{"compound": "γ-sodium molybdate", "method": "r2SCAN meta-GGA", "self-trapping energy EST for electrons [eV]": 1.06, "electron polaron level below the CBM [eV]": 2.43, "depth of the self-trapped electron level on Mo [eV]": 2.43}